niobium digermanide (NbGe$_{2}$) in P3$_{2}$12 was studied in hybrid DFT (HSE06), where its N(E) within ~0.4 eV of E$_{F}$ equals 0.291 states/eV per atom.

Within MS-PBEl, a neutral Ni interstitial in Ni2In2Bi in P3m1 (30-atom cell) is found to have a N(E) within ~0.4 eV of E$_{F}$ of 0.480 states/eV per atom.

a (100)-oriented Sn$_{5}$SSe$_{4}$ surface in I4/mmm (6.3 Å slab) was studied in DFT (LDA) (remark: doubtful), where its workfunction equals 4.45 eV.

Fe4Pt4Ni5 in I4/m was studied in DFT-PBEsol, where its N(E) within ~0.4 eV of E$_{F}$ equals 0.908 states/eV per atom, its spin polarisation in the vicinity of the Fermi level equals -47.67 % and its largest atomic spin magnetic moment equals 2.926 μ_B.

Within DFT (r2SCAN), neutral interstitial chromium in MnCr$_{2}$GeSe$_{6}$ in R3 (30-site supercell) is found to have a largest host-atom relaxation distance of 2.523 Å.

A cadmium-for-gallium substitution in Y$_{2}$GaSnGe in P2$_{1}$/m (1 of 6 replaced) was studied in mBEEF, where its N(E) within ~0.4 eV of E$_{F}$ equals 0.528 states/eV per atom.

A vanadium-for-titanium substitution in D019 Ti$_{3}$In (1 of 18 replaced) was studied in vdW-DF3-opt1, where its N(E) within ~0.4 eV of E$_{F}$ equals 1.257 states/eV per atom.

Within DFT-PBEsol, Ti3VC2P2 in P3m1 is found to have a bulk modulus B of 210 GPa.